According to r²SCAN with HSE06 band edges, Al on Ge's site in BaCu6Ge2S8 [Pbcm] (site 4d at 0.46 0.96 0.25, in the growth that favours it most) has a formation energy with Fermi level in mid gap of -0.18 eV.
According to r2SCAN, Pt and Si on each other's sites in HfPtSi [Pnma] (charge: 0) has an energy to exchange two nearby atoms of 2.69 eV.
At the HSE06 level, Al on Ca's site in Ba2CaAl2P4 [C2/m] shows a transition level above valence band (+1/0) of 1.00 eV and a transition level below conduction band (+1/0) of 0.02 eV.
At the r²SCAN with HSE06 band edges level, Lu2WO6 [P2/c] shows a p type limit above valence band of 1.59 eV.
At the r²SCAN with HSE06 band edges level, Te_Ba in BaV2TeO8 [P21/c] (remark: From another starting structure this defect rearranged the whole cell, so a lower form exists, its energies are upper limits, and its levels may be wrong) shows an emission width at 300 K (hole capture at charge +1) of 0.63 eV.
According to HSE06, In on Cd's site in Cu2CdGeSe4 [Pmn21] has a transition level above valence band (+1/0) of 0.94 eV and a transition level below conduction band (+1/0) of 0.00 eV.
At the r2SCAN level, a disordered solid solution of TiIr2.25Zn0.75 [Pm-3m] shows a mixing energy of -47.5 meV/atom, an interaction parameter of -0.338 eV per shared site, a net spin moment of 0.00 μB/atom, a density of 15.41 g/cm³ and a volume above Vegard's law of -0.6 %.
At the HSE06 level, the (02-21) facet of Cu3VSeS3 [R3m] (terminated by 3 Cu, with S beneath, from the bulk band edges) shows an electron affinity of 4.75 eV.
According to r²SCAN+rVV10 with HSE06 band edges, Se_Br in thorium nitride bromide (ThNBr) [P4/nmm] (remark: further charges may be stable) has a unpaired electrons (charge 0) of 1 and a unpaired electrons (charge -1) of 0.00.
According to r2SCAN, the (10-10) facet of SmPdP [P63/mmc] (terminated by half a plane of Sm, with PdP beneath) has a surface energy of 1.67 J/m2.
According to r²SCAN with HSE06 band edges, S on Ga's site in hexagonal Ga2S3 [P61] (site 6a at 0.02 0.36 0.66, in the growth that favours it most) has a formation energy with Fermi level in mid gap of 1.44 eV.
At the DD-RSH-CAM level, O vacancy in Lu3Ga5O12 [Ia-3d] (remark: further charges may be stable) shows a transition level above valence band (+2/+1) of 3.89 eV, a transition level below conduction band (+2/+1) of 2.77 eV, a transition level above valence band (+1/0) of 4.09 eV and a transition level below conduction band (+1/0) of 2.57 eV.
According to r²SCAN+rVV10, HgAu2S2 [C2/m] has an energy of formation of -0.14 eV/atom.
According to r²SCAN with HSE06 band edges, S on In's site in YIn3S6 [P21/m] (site 2e at 0.6 0.25 0.17, in the growth that favours it most) has a formation energy with Fermi level at valence band top (charge +3) of -0.48 eV, a formation energy with Fermi level at valence band top (charge +2) of 0.36 eV, a formation energy with Fermi level at valence band top (charge +1) of 0.57 eV, a formation energy with Fermi level at valence band top (charge 0) of 1.55 eV and a formation energy with Fermi level at valence band top (charge -1) of 2.17 eV.
At the r2SCAN level, the (110) facet of Sr3Tl5 [Cmcm] (terminated by half a plane of Tl, with Tl beneath) shows a work function of 3.34 eV.
According to r²SCAN with HSE06 band edges, Nb_Ti in SrMg3TiN4 [I41/a] (remark: further charges may be stable) has an emission width at 300 K (hole capture at charge 0) of 0.59 eV.
At the r2SCAN level, the (11-20) facet of CaAgP [P-62m] (terminated by 2 Ca, with Ca beneath) shows a work function of 2.32 eV.
According to HSE06, the (100) facet of barium metaphosphate (BaP2O6) [P21/c] (O-terminated, with O and Ba beneath, from the bulk band edges) has an ionization energy of 8.16 eV.
At the r2SCAN level, the (100) surface of Fe4Al3Ge [P4/mmm] (ending in Al3Ge over 4 Fe and, on the other side, ending in 4 Fe over Al3Ge) shows a mean surface energy of 1.97 J/m² and a mean tensile surface stress averaged over directions of 2.0 N/m.
At the r²SCAN with HSE06 band edges level, In_Si in orthorhombic ruthenium sesquisilicide (8d (0.13, 0.4, 0.4), at the defect's most favourable chemical potentials) shows a formation energy with Fermi level in mid gap of 1.06 eV.
At the r²SCAN+U level, the (100) facet of manganese hexafluorotitanate (MnTiF6) [Fm-3m] (F-terminated, with MnTiF4 beneath) shows a calculated gap at face of 2.84 eV.
At the r²SCAN+rVV10 level, the (100) facet of C12H8N4S4Zn [C2/c] (S-terminated, with CH beneath) shows an outer atoms move out from slab middle (S) of -0.03 Å.
According to r2SCAN, the (20-1) facet of La3Nb8O24 [C2/m] (terminated by half a plane of La2O2, with 2 O beneath) has a work function of 3.30 eV.
According to r²SCAN with HSE06 band edges, Zr_La in SrLaInO4 [Pca21] (under the most favorable growth conditions for the defect) has a formation energy with Fermi level at valence band top (charge +1) of -1.39 eV and a formation energy with Fermi level at valence band top (charge -1) of 6.60 eV.